Simulation summary

| formula | space group | method | remark | E$_{mix}$ (ref. SiC and SiGe, both F$\bar{4}$3m) [meV/atom] |
|---|---|---|---|---|
| Si4GeC3 | P-43m | DFT-PBEsol | - | 391.3 |
| Si2GeC | P-4m2 | GFN1-xTB (tight binding) | doubtful: the cell and its end members may not have kept one structure | 196.2 |